AuPd (P-6m2) was studied in HSE06, where its density of states within about 0.2 eV of the Fermi energy equals 0.351 states/eV per atom and its average electron speed at the Fermi level equals 9.830 10⁵ m/s. Within HSE06, Ta5Ru (Cmmm) (+1.5% uniaxial strain along [100]) is found to have a density of states within about 0.2 eV of the Fermi energy of 0.657 states/eV per atom, a strain energy of 1.853 meV atom⁻¹ and a uniaxial normal stress (compression negative) of 2.406 GPa. Mo2RhPt (Pmmm) was studied in PET-MAD-S 1.6 (machine-learned potential) (remark: without LO-TO splitting), where its ω_max(Γ) equals 224 cm-1. monoclinic ordered K0.5Na0.5TlI2 (P2/m) was studied in PBEsol, where its lowest zone-center optical phonon frequency (negative if imaginary) equals 20.54 cm-1, its ε_∞ (isotropic average) equals 4.388 and its orientationally averaged refractive index in the long-wavelength limit equals 2.095. Within r2SCAN+D3(BJ), Ta2O5 (Cmmm) (+3% shear strain between [001] and [100]) is found to have a lowest zone-center optical phonon frequency (negative if imaginary) of -30.78 cm-1, an ε_∞ (isotropic average) of 4.884 and an orientationally averaged refractive index in the long-wavelength limit of 2.210. As measured, unstrained Ta2O5 (phase not stated) has an electronic permittivity of 4.84 (refractive index squared) and a refractive index of 2.28 (at 400 nm). Within r2SCAN, tetragonal AgLiB2Te4 (I-4) is found to have a reciprocal of the direction-averaged inverse hole effective mass of 0.312 m₀. monoclinic ordered AlP0.5As0.5 (C2/m) was studied in PET-OMAD-S (machine-learned potential), where its Debye temperature from elastic constants equals 393.8 K. trigonal AlSiCN (P3m1) (-1.2% (0001) biaxial strain) was studied in LDA, where its strain energy equals 5.167 meV atom⁻¹ and its mean in-plane stress σ_∥ (positive = tensile) equals -6.908 GPa. orthorhombic VMgO3 (Cmcm) was studied in PBEsol+DMFT, where its long-time d-shell moment in the paramagnet (maximum over sites) equals 1.013 Bohr magnetons and its maximum short-time (τ = 0) d-shell moment equals 1.585 Bohr magnetons. orthorhombic Ti2WC3 (Amm2) was studied in LDA, where its density of states within about 0.2 eV of the Fermi energy equals 0.742 states/eV per atom. Within HSE06, tetragonal HfSr2S4 (I4/mmm) is found to have a calculated E_g^dir of 1.690 eV and a median photon energy of the optical transitions of 6.168 eV. tetragonal BiMgK (P4/nmm) was studied in LDA, where its cell volume per atom equals 31.7 A^3/atom.